Calculated properties

## gaseous FeF(CO)3, name: tricarbonylfluoroiron
G0W0@ωB97X-D3(BJ)//ωB97X-D3(BJ) results
remark: not checked against measurements; a ground state's spin is unsure
binding energy of the occupied level numbered 1 from the HOMO, degenerate sets counted once: 7.8 eV
binding energy of the occupied level numbered 2 from the HOMO, degenerate sets counted once: 9.4 eV
binding energy of the occupied level numbered 3 from the HOMO, degenerate sets counted once: 9.7 eV
binding energy of the occupied level numbered 4 from the HOMO, degenerate sets counted once: 10.1 eV
binding energy of the occupied level numbered 5 from the HOMO, degenerate sets counted once: 12.2 eV
binding energy of the occupied level numbered 6 from the HOMO, degenerate sets counted once: 12.8 eV

## gaseous MoCp(CO)2(NO), name: dicarbonyl(cyclopentadienyl)(nitrosyl)molybdenum
G0W0@ωB97X-D3(BJ)//ωB97X-D3(BJ) results
remark: not checked against measurements
binding energy of the occupied level numbered 1 from the HOMO, degenerate sets counted once: 7.7 eV
binding energy of the occupied level numbered 2 from the HOMO, degenerate sets counted once: 8.2 eV
binding energy of the occupied level numbered 3 from the HOMO, degenerate sets counted once: 8.5 eV
binding energy of the occupied level numbered 4 from the HOMO, degenerate sets counted once: 10.0 eV
binding energy of the occupied level numbered 5 from the HOMO, degenerate sets counted once: 13.4 eV
binding energy of the occupied level numbered 6 from the HOMO, degenerate sets counted once: 13.8 eV